Calculated properties

Formula; System; Theory; Remark; IR intensity per cell from the dynamic dipole normal to the surface [km/mol]
hydrogen-terminated silicon (100)-(2×1) with one hydrogen atom at each end of every dimer; "band of the symmetric C-H stretch of CH2 bonded to C and Si (mixed with the symmetric C-H stretch of CH2 bonded to two C; one mode per cell) at the reacting site after the step Si-H* + Si(nPr)Cl3 → Si-Si(nPr)Cl2* + HCl, slab model with a cell area of 1.2 nm²"; DFT-PBEsol; "not checked against measurements; the product may have lower forms"; 2.6
amorphous SiO₂ slab bearing 4.1 OH per square nanometer of surface; band of the O-H stretch of OH bonded to Si (2 modes per cell) at the reacting site before the step O-H* + Hf(NEtMe)4 → O-Hf(NEtMe)3* + HNEtMe, slab model with a cell area of 1.5 nm²; DFT-PBEsol; "not checked against measurements; one small patch, and a learned potential made the glass"; 67
β-Si3N4(0001) with 6.0 NH2 and 6.0 NH per nm²; band of the N-H stretch of weakly hydrogen-bonded NH2 bonded to Si (one mode per cell) at the reacting site after the step N-HfCl3* + NH3 → N-HfCl2(NH2)* + HCl (earlier: HfCl4 binds at N-H and loses Cl as HCl), 1.5 nm² cell; rev-vdW-DF2; "not checked against measurements; the product may have lower forms"; 10